When a neutral germanium-on-zinc antisite defect (site 2 of 2) in rhombohedral Zn2SnGeO6 (R3, rhombohedral) (40-atom host supercell, chemical potentials taken from the elemental phases) is calculated with DFT (PBE), the formation energy is 2.03 eV.
When a (111)-oriented film of Al3Co (~11 Å thick, outermost Al replaced by Ag) is calculated with DFT (PBE), the density of states within about 0.2 eV of the Fermi level is 0.469 states/eV per atom.
We ran DFT-LDA on the (010) surface of CoNiGe2 (Pmn21) (10.7 Å film) and found that its work function is 4.66 eV.
When aluminum at the hafnium position in cubic hafnium silicate (F-43m, cubic) (on 1 of 4 sublattice sites) is calculated with DFT (PBEsol), the lattice constant a is 8.082 Å, the mean distance from the doped site to its 4 nearest neighbours is 1.748 Å and the change in volume per atom is -4.263 %.
We ran DFT (PBE) on As substituting for Se in Cd2Hg2SeTe3 (P3m1) (1 in 4) (remark: doubtful: it includes the strain energy of another functional's geometry) and found that its substitution energy is 1.12 eV.
When a neutral S-on-Ga antisite in a sheet of GaS (36-atom cell, Ga-rich) is calculated with DFT (PBE), the formation energy is 4.40 eV.
We ran DFT (PBE) on nitrogen at the oxygen position (site 4 of 4) in monoclinic SnSi3O8 (P2/m, monoclinic) (6.25% N doping) and found that its net spin moment of the cell is 1 μB and its largest spin moment on one atom is 0.523 μB.
When a two-dimensional crystal of orthorhombic lead(II) bromide (Cmce, orthorhombic) (4 ML) is calculated with rev-vdW-DF2, the electron affinity is 4.54 eV.
We ran PBE+D3(BJ) on Zn substituting for Cu in lautite (CuAsS) (Pnma) (25% Zn) and found that its density of states within about 0.4 eV of the Fermi level is 0.121 states/eV per atom.
We ran AM05 on cadmium at the gallium position (next to 4 P) in monoclinic Ga2Al3NP4 (Cm, monoclinic) (on 1 of 6 sublattice sites) and found that its theoretical widest gap near the Fermi level is 0.810 eV and its theoretical gap between filled and empty levels is 0.000 eV.
When rhombohedral TiSn2S3Se3 (R3, rhombohedral) is calculated with r2SCAN+rVV10 (remark: doubtful: the gap is so narrow that the bands may be inverted), the mean electron effective mass is 0.55 m_e.
When SnC (R3m) is calculated with DFT (PBEsol), the lattice constant a is 3.558 Å and the lattice constant c is 61.04 Å.